DFT results

r2SCAN+U shifted to the HSE06 gap gives CsCeSn₂Br₈ (P1̄) a refractive index at 589 nm (at 44° from a) of 1.82, a refractive index at 589 nm (at 12° from c) of 1.88 and a refractive index at 589 nm (at 44° from b) of 1.91.

r2SCAN+U+rVV10 predicts that TlMnFeCl6 (P312) has an electron mass (in the ab plane) of 31 m_e.